Simulation summary

1. silicon-I, B-Al pair (BSi–AlSi), charge -1, spin 1/2, about C3v symmetry, nucleus: Si with 4 Si at 2.36 to 2.37 Å, 5.75 Å from the atom with the most spin, mean of 3 alike: HSE06 hybrid DFT (remark: probably depends on the cell's size; the isotropic part lacks core polarization) Si-29 contact hyperfine constant -3.15 MHz, ²⁹Si dipolar hyperfine coupling T (A∥ = a_iso + 2T) -1.61 MHz